Simulation summary

r2SCAN on HSE06 geometries run on monoclinic ZrO₂, Cl_{O}-Nb_{Zr}, charge -1, spin 1/2, on the O site with 3 Zr at a mean 2.09 Å, about C1 symmetry, nucleus: Zr with 7 O at 2.06 to 2.30 Å, 3.4 Å from the atom with the most spin (remark: not checked against measurements; the sign means little, as η is near 1) finished: quadrupole coupling eQVzz/h of ⁹¹Zr = -22.7 MHz